With r2SCAN, we obtain for SrGeB2O6 in No. 148 (calculated at 300 K) a lattice thermal conductivity (a) of 11 W/(m K), a lattice thermal conductivity (b) of 11 W/(m K) and a lattice thermal conductivity (c) of 6.6 W/(m K).